DFT results

compound  system  method  remark  result
antipolar orthorhombic (Pbca) HfO2 with Zr on 75% of the cation sites, with the dopants filling adjacent cation planes in turn, normal to the polar phase's c axis  stress-free, Zr24Hf8O64 cell  r2SCAN+rVV10  -  effective coordination of Zr atoms 6.8; mean bond length at Zr sites 2.149 Å; effective coordination of Hf atoms 6.9; mean bond length at Hf sites 2.137 Å; effective coordination of O atoms 3.5; mean bond length at O sites 2.144 Å
Sr4Zr3O10 (Ruddlesden-Popper)  stress-free, space group P21/c  r2SCAN+rVV10  not checked against measurements; the Ruddlesden-Popper cell can't hold tilts that may lower it  Zr-site ECoN 6; maximum atomic displacement of Zr relative to its ideal position 0.10 Å; maximum atomic displacement of O relative to its ideal position 0.44 Å
P42/nmc HfO2 with 25 cation% Zr layered plane by plane into adjacent cation planes normal to the polar phase's b-axis  stress-free, Hf24Zr8O64 cell  r2SCAN+rVV10  -  effective coordination of Zr atoms 6.8; mean bond length at Zr sites 2.158 Å; effective coordination of Hf atoms 6.6; mean bond length at Hf sites 2.139 Å; effective coordination of O atoms 3.3; mean bond length at O sites 2.144 Å
zinc blende Al0.75Sc0.25N co-doped with 2.08% Ca and 2.08% Zr on the cation sites  stress-free, one quasi-random Al34Sc12ZrCaN48 cell  r2SCAN+rVV10  -  effective coordination of Zr atoms 4.0; mean bond length at Zr sites 2.061 Å; effective coordination of N atoms 3.8; mean bond length at N sites 1.942 Å
o-ZrO2 (Pca2₁, polar)  stress-free  r2SCAN+rVV10  -  effective coordination of Zr atoms 6.8; mean bond length at Zr sites 2.147 Å; effective coordination of O atoms 3.4; mean bond length at O sites 2.145 Å
perovskite-phase SrZrO3  (001) film at 0% biaxial strain, space group Pnma  r2SCAN+rVV10  not checked against measurements  Zr-site ECoN 6; maximum atomic displacement of Zr relative to its ideal position 0.00 Å; maximum atomic displacement of O relative to its ideal position 0.45 Å
perovskite CaTiO3 with 2 Zr for Ti in 8 formula units  one quasi-random cell, stress-free, space group P21  r2SCAN+rVV10  not checked against measurements; functionals give different space groups  Zr-site ECoN 6; maximum atomic displacement of Zr relative to its ideal position 0.02 Å; average distance from Ti to its bonded neighbors 1.955 Å; minimum Ti bond distance d_min 1.861 Å; Ti-site ECoN 5.7; maximum atomic displacement of Ti relative to its ideal position 0.10 Å
Zr-substituted perovskite SrTiO3 (2 Zr on Ti sites per 8 formula units)  one quasi-random cell, stress-free, space group Cc  r2SCAN+rVV10  not checked against measurements  Zr-site ECoN 6; maximum atomic displacement of Zr relative to its ideal position 0.03 Å; average distance from Ti to its bonded neighbors 1.949 Å; minimum Ti bond distance d_min 1.843 Å; Ti-site ECoN 5.6; maximum atomic displacement of Ti relative to its ideal position 0.15 Å
perovskite BaZrO3  (001) film at -2% biaxial strain, space group I4/mcm  r2SCAN+rVV10  not checked against measurements  Zr-site ECoN 6; maximum atomic displacement of Zr relative to its ideal position 0.00 Å; maximum atomic displacement of O relative to its ideal position 0.24 Å
Zr-substituted perovskite SrTiO3 (1 Zr on Ti sites per 4 formula units)  (110) film at 0% biaxial strain, space group P1  r2SCAN+rVV10  not checked against measurements; for one orientation of the dopants  Zr-site ECoN 6; maximum atomic displacement of Zr relative to its ideal position 0.04 Å; average distance from Ti to its bonded neighbors 1.948 Å; minimum Ti bond distance d_min 1.864 Å; Ti-site ECoN 5.7; maximum atomic displacement of Ti relative to its ideal position 0.13 Å
perovskite SrTiO3 with 1 Zr for Ti in 4 formula units  (111) film clamped to the lattice of SrRuO3, space group P1  r2SCAN+rVV10  not checked against measurements; for one orientation of the dopants  Zr-site ECoN 6; maximum atomic displacement of Zr relative to its ideal position 0.02 Å; average distance from Ti to its bonded neighbors 1.947 Å; minimum Ti bond distance d_min 1.862 Å; Ti-site ECoN 5.8; maximum atomic displacement of Ti relative to its ideal position 0.11 Å
(100)-oriented TiO2/ZrO2 superlattice in the rutile structure  2 and 1 cation planes in turn, stress-free, space group Pnn2  r2SCAN+rVV10  not checked against measurements; the rutile cell can't hold a distortion that may lower it  Zr-site ECoN 6; maximum atomic displacement of Zr relative to its ideal position 0.01 Å; maximum atomic displacement of O relative to its ideal position 0.10 Å
tetragonal (P42/nmc) ZrO2 with uncompensated vacancies on 3.12% of the O sites  clamped to the polar phase's (001) plane at 0% biaxial strain, in its own lowest orientation, Zr32O62 cell  r2SCAN+rVV10  -  effective coordination of Zr atoms 6.3; mean bond length at Zr sites 2.149 Å; effective coordination of O atoms 3.2; mean bond length at O sites 2.148 Å
TiO2 (rutile phase, 8-f.u. supercell, 1 Ti replaced with Zr)  (110) film clamped to the lattice of MoO2, space group Cm  r2SCAN+rVV10  not checked against measurements; for one orientation of the dopants  Zr-site ECoN 5.8; maximum atomic displacement of Zr relative to its ideal position 0.11 Å; maximum atomic displacement of O relative to its ideal position 0.14 Å